First-principles data

AgBiTe2 (R-3m)
functional: r2SCAN + SOC
remark: The undoped crystal's own electrons and holes change the coefficient by 10 μV/K or more up to 10²⁰ per cm³ at 300 K, up to 10²⁰ at 600 K and up to 10²¹ at 900 K, and the second set's often at heavier doping and lower temperature too. Those values hang on the overlap, and on giving electrons and holes the same relaxation time. r2SCAN can close a real gap. HSE06 gives these bands a gap of 0.15 eV
undoped conductivity over relaxation time (300 K): 8.1 ×10¹⁸ per Ω m s
undoped conductivity over relaxation time (600 K): 22 ×10¹⁸ per Ω m s
undoped conductivity over relaxation time (900 K): 40 ×10¹⁸ per Ω m s